Formula  Space group  Method  Lowest optical phonon at the zone centre (negative if imaginary) [cm⁻¹]
HfTiI8  C2  MACE-MPA-0+D3(BJ) (machine-learned potential)  25.69